Simulation summary

1. wurtzite AlN [P63mc], Tc on Al's site, charge +2, spin 1, about C3v symmetry, nucleus: N with 1 Tc at 1.89 Å and 3 Al at 1.95 to 1.97 Å, 1.89 Å from the atom with the most spin, mean of 3 alike: PBEsol on HSE06 geometries ¹⁴N isotropic hyperfine coupling constant -1.11 MHz, axial part b of the ¹⁴N hyperfine interaction (A∥ = a_iso + 2b) -1.51 MHz, e²Qq/h (¹⁴N) 1.04 MHz, net spin within the atom's Voronoi cell 0.105 electrons
2. β-Si3N4 [P63/m], Hg on Si's site, charge +1, spin 3/2, about C1 symmetry, nucleus: N with 2 Si at 1.71 Å and 1 Hg at 2.15 Å, 3.19 Å from the atom with the most spin: r²SCAN on HSE06 geometries (remark: the ground state is unsure; in a test radical the isotropic part was over 25% off the all-electron value) ¹⁴N isotropic hyperfine coupling constant 11.2 MHz, axial part b of the ¹⁴N hyperfine interaction (A∥ = a_iso + 2b) 8.46 MHz
3. c-BN, Zn on the B site, charge 0, spin 1/2, about C3v symmetry, nucleus: N with 3 B at 1.53 Å and 1 Zn at 1.86 Å, with the most spin: r²SCAN on HSE06 geometries (remark: in a test radical the isotropic part was over 25% off the all-electron value) ¹⁴N isotropic hyperfine coupling constant 20.9 MHz, axial part b of the ¹⁴N hyperfine interaction (A∥ = a_iso + 2b) 17.9 MHz
4. monoclinic HfO2, Nb on the Hf site next to N in an interstitial position, charge -1, spin 1/2, about C1 symmetry, nucleus: N with 1 O at 1.43 Å, 1 Nb at 2.10 Å and 2 Hf at 2.12 to 2.18 Å, part of the defect, 2.1 Å from the atom with the most spin: r²SCAN on HSE06 geometries (remark: this charge is never the stable one; in a test radical the isotropic part was over 25% off the all-electron value) ¹⁴N isotropic hyperfine coupling constant -1.63 MHz, axial part b of the ¹⁴N hyperfine interaction (A∥ = a_iso + 2b) 1.24 MHz
5. alpha-quartz GeO2 [P3121], Al on Ge's site next to N on O's site, charge 0, spin 1, about C1 symmetry, nucleus: N with 1 Ge at 1.88 Å and 1 Al at 1.97 Å, part of the defect and with the most spin: PBEsol on HSE06 geometries ¹⁴N isotropic hyperfine coupling constant 18.5 MHz, axial part b of the ¹⁴N hyperfine interaction (A∥ = a_iso + 2b) -20.1 MHz, e²Qq/h (¹⁴N) -3.55 MHz, net spin within the atom's Voronoi cell 1.701 electrons
6. sinoite (Si2N2O), Al on the Si site next to Al on the Si site, charge +1, spin 3/2, about C1 symmetry, nucleus: N with 2 Si at 1.77 to 1.78 Å and 1 Al at 1.89 Å, 2.91 Å from the atom with the most spin: r²SCAN on HSE06 geometries (remark: in a test radical the isotropic part was over 25% off the all-electron value) ¹⁴N isotropic hyperfine coupling constant 12.2 MHz, axial part b of the ¹⁴N hyperfine interaction (A∥ = a_iso + 2b) 10.1 MHz
7. wurtzite GaN [P63mc, hexagonal], Mn on the Ga site next to the N vacancy, charge +2, spin 3/2, about Cs symmetry, nucleus: N with 1 Mn at 1.91 Å and 3 Ga at 1.98 to 1.99 Å, 1.91 Å from the atom with the most spin: HSE06 (remark: may be spin-contaminated) ¹⁴N isotropic hyperfine coupling constant -5.22 MHz, axial part b of the ¹⁴N hyperfine interaction (A∥ = a_iso + 2b) -2.36 MHz, e²Qq/h (¹⁴N) 1.09 MHz, asymmetry parameter of the electric-field-gradient (EFG) tensor 0.28, net spin within the atom's Voronoi cell -0.086 electrons, s-projected spin magnetization within the atom's PAW sphere -0.007 electrons
8. sapphire (Al2O3), N on the O site next to Zr on the Al site, charge +1, spin 1/2, about C1 symmetry, nucleus: N with 3 Al at 1.91 to 2.05 Å and 1 Zr at 2.18 Å, part of the defect and with the most spin: r²SCAN on HSE06 geometries (remark: in a test radical the isotropic part was over 25% off the all-electron value) ¹⁴N isotropic hyperfine coupling constant 45.5 MHz, axial part b of the ¹⁴N hyperfine interaction (A∥ = a_iso + 2b) 37.6 MHz